Cu-for-Nb substitution in amorphous NbN, mean over sites / RPBE on r2SCAN geometries (remark: not checked against measurements; a learned potential made the glass; some hops end in hardly any well; only 2 sites gave a value; sites were chosen for an easy hop of the host's atom) / activation barrier for a jump into an adjacent vacant Nb site: 0.17 eV
Mo on Nb's site in amorphous Ni60Nb40, mean over sites / r²SCAN (remark: not checked against measurements; a learned potential made the glass; only 2 sites gave a value; sites were chosen for an easy hop of the host's atom) / activation barrier for a jump into an adjacent vacant Nb site: 1.19 eV